First-principles data

Within HSE06, tungsten(VI) oxide [P-3, #147] is found to have a theoretical band gap of 3.58 eV. Measurements on WO3 (P21/c) find a band gap of 2.7 eV.
AlSb [F-43m] was studied in DD-RSH-CAM with spin-orbit coupling, where its theoretical excess of the least direct gap over the band gap by DD-RSH-CAM equals 0.63 eV.
Within r²SCAN, the BeSiP<sub>2</sub>(031) surface [C222, #21] is found to have a surface energy of 1.32 J/m².
Within rev-vdW-DF2, SbTe [P-3m1] is found to have a formation energy of 0.14 eV per atom.
Within r²SCAN+rVV10, ordered Ga<sub>0.5</sub>Al<sub>0.5</sub>Sb [I-42d, #122] is found to have a volume of 28.8 Å³ per atom.
Within r²SCAN, an upper bound, In<sub>7</sub>CuNa<sub>6</sub>Se<sub>14</sub> [R3, #146] is found to have a depth of the polar well of 4.0 meV per atom and a barrier to reversing the polarisation of 4.0 meV per atom.
Within Boltzmann equation in PET-MAD, on a structure that the potential relaxed and DFT didn't, Bi<sub>3</sub>Mg<sub>2</sub>Cs<sub>5</sub> [Cmcm, #63] (temperature: 300) is found to have a share of the lattice thermal conductivity that is tunnelling between modes at 300 K by the Boltzmann equation in a learned potential of 24.56 %, a share of the heat-carrying phonons' scattering that is by four-phonon collisions at 300 K by the Boltzmann equation in a learned potential of 18.8 %, a free path beyond which half of the heat is carried at 300 K by the Boltzmann equation in a learned potential of 7.8 nm, a lattice thermal conductivity along a at 300 K by the Boltzmann equation in a learned potential of 0.28 W/(m K), a lattice thermal conductivity along b at 300 K by the Boltzmann equation in a learned potential of 0.30 W/(m K) and a lattice thermal conductivity along c at 300 K by the Boltzmann equation in a learned potential of 0.55 W/(m K).
Within r²SCAN, MgNb2O6 [R3] is found to have a magnetic moment of 0.00 μB per atom.
MgSi10C10 [P3m1] was studied in PBEsol, where its density equals 3.19 g/cm³ and its energy above competing phases equals 25 meV/atom.
Within r²SCAN, Zn<sub>4</sub>Li<sub>2</sub>O<sub>5</sub> [I-4, #82] is found to have a shear modulus of 50 GPa and a Young's modulus of 131 GPa.
Within HSE06, BaTiSi2O7 [P4bm] is found to have a theoretical band gap of 5.25 eV.
Within r²SCAN, the (105) surface of DyCo2B2 [I4/mmm] (no spin) is found to have a surface energy of 2.32 J/m².
Within r²SCAN, AlV6S12 [Imm2] is found to have a largest atomic moment of 1.45 μB, a magnetisation of 0.30 T and a lead of parallel spins over the best other order of 11.7 meV per magnetic atom.
silicon disulfide [Fdd2, #43] was studied in r²SCAN+rVV10, where its bulk modulus equals 25 GPa.
β-beryllium oxide was studied in r²SCAN, where its formation energy equals -2.96 eV per atom. When BeO (bromellite, P63mc) is measured, the formation enthalpy is -145.7 kcal/mol, or -3.159 eV/atom.
AlNaKRbH<sub>2</sub>F<sub>4</sub> [P4<sub>2</sub>/mmc, #131] was studied in r²SCAN+rVV10, where its formation energy equals -2.44 eV per atom.